{"compound": "bismuth indium sulfide Bi3InS6", "space_group": "No. 36", "method": "DFT (PBEsol)", "ΔH_f [eV/atom]": -0.40}
{"compound": "intermetallic TiTa4Mn5", "space_group": "No. 123", "method": "PET-OMat-S (machine-learned potential)", "volume per atom [Å³ per atom]": 14.1}
{"compound": "SrO2", "space_group": "I4/mmm", "method": "hybrid DFT (HSE06)", "calculated energy gap [eV]": 4.59}
{"compound": "Al4SeS3", "space_group": "No. 1", "system": "in the unit cell of Ga4SeS3", "method": "MGGAC", "remark": "doubtful", "effective mass of electrons [m_0]": 0.46}
{"compound": "InGa3Al4N2P6", "space_group": "No. 8", "system": "+3.6% [100]/[010] shear strain", "method": "DFT (PBEsol)", "strain energy [meV atom⁻¹]": 2.597, "shear component of the stress tensor [GPa]": 1.239}
{"compound": "CsICl6", "space_group": "No. 148", "system": "(0001) plane strained biaxially by -3%", "method": "DD-RSH-CAM", "energy at which optical absorption first reaches 10 per micrometre [eV]": 4.436, "reflectivity at 589 nm [%]": 12.79, "RI at 589 nm": 2.113, "extinction coefficient at 589 nm": 0.000, "RI at 193 nm": 2.862, "extinction coefficient at 193 nm": 0.921}
{"compound": "intermetallic TaTi3Co12", "space_group": "No. 71", "system": "under 1.5 GPa", "method": "DFT (r2SCAN)", "remark": "doubtful", "electronic DOS in a window of about ±0.4 eV centered on the Fermi energy [states/eV per atom]": 0.795, "electron spin polarization in an energy window around E_F [%]": -66.32, "largest local magnetic moment (spin contribution) [μB]": 1.564}
{"compound": "intermetallic MgTaIr2", "space_group": "No. 225", "method": "N12", "volume per atom [Å³ per atom]": 15.3}
{"compound": "intermetallic Zr4FeCo", "space_group": "No. 97", "method": "MS2", "ΔH_f [eV/atom]": -0.19}
{"compound": "intermetallic CrAu4", "space_group": "No. 87", "system": "↑↑↓ spin order", "method": "DFT (PBEsol)", "mean nearest-neighbour distance [Å]": 2.825}
{"compound": "La4SbP2S", "space_group": "No. 10", "method": "PET-OMAD-S (machine-learned potential)", "ΔH_f [eV/atom]": -1.52}
{"compound": "PO2", "space_group": "No. 14", "method": "rev-vdW-DF2", "remark": "doubtful: two programs disagree under rev-vdW-DF2", "Hill-averaged Poisson ratio": 0.174}
{"compound": "intermetallic Ni5Ir", "space_group": "No. 123", "method": "MACE-MPA-0 (machine-learned potential)", "lowest q = 0 optical phonon frequency ν_opt (minus sign if imaginary) [cm⁻¹]": 87.71}
{"compound": "vanadium lead oxide VPbO2", "space_group": "No. 166", "method": "HISS", "calculated energy gap [eV]": 0.00}
{"compound": "CuAlSiO4", "space_group": "No. 82", "method": "DFT (r2SCAN)", "ΔH_f [eV/atom]": -2.52}
{"compound": "BaGa2B2O7", "space_group": "No. 63", "method": "DFT (PBEsol)", "calculated energy gap [eV]": 4.10}
{"compound": "Zn2PSb3", "space_group": "Cmc21", "method": "vdW-DF3-opt2", "calculated energy gap [eV]": 0.00}
{"compound": "intermetallic Zr5Ru4In", "space_group": "No. 123", "system": "+2.4% axial strain in the [100] direction", "method": "DFT (r2SCAN)", "remark": "doubtful", "electronic DOS in a window of about ±0.2 eV centered on the Fermi energy [states/eV per atom]": 0.336}
{"compound": "indium gold cobalt antimonide In3Au2Co2Sb3", "space_group": "No. 156", "method": "SCAN", "remark": "doubtful: it includes the strain energy of another functional's geometry", "ΔH_f [eV/atom]": -0.11}
{"compound": "intermetallic Sc3Au2Zn4", "space_group": "No. 12", "method": "hybrid DFT (HSE06)", "electronic DOS in a window of about ±0.2 eV centered on the Fermi energy [states/eV per atom]": 0.386}
{"compound": "intermetallic PdNi2AgIn2", "space_group": "No. 65", "method": "DFT (r2SCAN)", "volume per atom [Å³ per atom]": 17.9}
{"compound": "intermetallic K2LiBi", "space_group": "No. 63", "method": "WC", "volume per atom [Å³ per atom]": 36.7}
{"compound": "In2C3N6", "space_group": "No. 12", "method": "DFT (r2SCAN)", "calculated smallest direct gap [eV]": 1.866}
{"compound": "intermetallic La2Cu2PbSn", "space_group": "No. 187", "system": "(0001) plane strained biaxially by +1.6%", "method": "DFT (LDA)", "electronic DOS in a window of about ±0.2 eV centered on the Fermi energy [states/eV per atom]": 0.331, "strain energy [meV atom⁻¹]": 5.379, "average of the two in-plane principal stresses (tension taken as positive) [GPa]": 2.168}
{"compound": "cesium hexafluoroiodate(V) (CsIF6)", "space_group": "No. 148", "method": "DFT (PBEsol)", "remark": "doubtful", "m_h* (harmonic average over directions) [m_0]": 3.793}
{"compound": "calcium vanadium oxide Ca2V3O8", "space_group": "No. 12", "system": "(001) plane strained biaxially by +1.5%", "method": "HISS", "net magnetization [μ_B/atom]": 0.23}
{"compound": "vanadium manganese gallium carbide VMnGaC", "space_group": "No. 187", "method": "DFT (r2SCAN)", "net magnetization [μ_B/atom]": 0.73}
{"compound": "B7N3P3As", "space_group": "No. 44", "system": "+2.4% strain along [001], no Poisson relaxation", "method": "DFT (PBEsol)", "calculated energy gap [eV]": 0.20}
{"compound": "lithium rhenium bromide Li2ReBr6", "space_group": "No. 162", "method": "DFT (LDA)", "remark": "not the ground state", "largest local magnetic moment (spin contribution) [μB]": 1.809, "G_Hill [GPa]": 11.60, "Hill-averaged Young's modulus [GPa]": 29.50, "elastic stiffness c11 [GPa]": 51.13, "elastic stiffness c12 [GPa]": 13.94, "elastic stiffness c13 [GPa]": 8.57}
{"compound": "antifluorite potassium hexabromoosmate(IV)", "system": "-1% axial strain in the [111] direction", "method": "DFT (r2SCAN)", "net magnetization [μ_B/atom]": 0.22}
{"compound": "intermetallic Hf4MoIr3", "space_group": "No. 139", "method": "PET-OMat-S (machine-learned potential)", "lowest q = 0 optical phonon frequency ν_opt (minus sign if imaginary) [cm⁻¹]": 87.97}
{"compound": "K2SrZn2Se3S", "space_group": "No. 1", "system": "P1 chemical order, 44% hetero-pairs", "method": "DFT (r2SCAN)", "volume per atom [Å³ per atom]": 27.8}